DFT results

At the r2SCAN+rVV10 level, CrSn15Te16 (space group Im-3m) shows a mean atomic volume of 31 Å³/atom.
At the r2SCAN+U level, MgNi4O8 (space group R-3m) shows a density ρ of 4.76 g/cc and a decomposition energy (negative if stable) of 55 meV atom⁻¹.
At the DFT-r2SCAN level, Sr2Ni9Ga intermetallic (space group Cmmm, No. 65) shows a total magnetic moment per atom of 0.3 μB/atom.
According to r2SCAN+rVV10, Co2Te3O8(0 0 1) surface (space group C2/c, No. 15) has a surface energy of 0.6 J m⁻².